diamond-cubic Ge in Fd-3m, Bi on Ge's site next to C on Ge's site, at the measured lattice, charge 0, spin 1/2, about C3v symmetry, nucleus: Ge with 4 Ge at 2.44 to 2.46 Å, 3.65 Å from the atom with the most spin, mean of 3 alike by DD-PBE0 on HSE06 geometries (remark: the isotropic part lacks core polarization) -> isotropic ⁷³Ge hyperfine coupling a -8.67 MHz, axial ⁷³Ge hyperfine coupling b (A∥ = a + 2b) -0.43 MHz
argutite (GeO₂), Zn(Ge) defect, charge -1, spin 1/2, about D2h symmetry, nucleus: Ge with 6 O at 1.87 to 1.92 Å, 3.42 Å from the atom with the most spin, mean of 4 alike by PBEsol on HSE06 geometries (remark: not a gapped ground state in this method; the isotropic part lacks core polarization) -> isotropic ⁷³Ge hyperfine coupling a 1.56 MHz, axial ⁷³Ge hyperfine coupling b (A∥ = a + 2b) -0.15 MHz